Computed values

PBEsol predicts that W_4 on Si(111) terminated with 1 ML CH3, counted as one CH3 per top Si atom (not reacted with the substrate) (remark: the same calculation in r2SCAN+rVV10 missed its lab check; rests on an intact structure that is metastable against reacting with the surface) has an energy of the heaped or upright form less the flat-lying form of -0.42 eV.
RPBE predicts that Nb_6 cluster on the clean TiN(100) surface (not reacted with the substrate) (remark: the same calculation in r2SCAN+rVV10 missed its lab check; a larger cell may hold a lower, longer shape; the program warned about an electronic state) has an energy of the heaped or upright form less the flat-lying form of 1.37 eV.